Simulation summary

Formula & Symmetry & Functional & Stabilisation of the most favourable collinear or non-collinear magnetic structure with respect to FM [meV per magnetic atom] \\
\hline
FeIr7 & Fm-3m & r²SCAN & 117 \\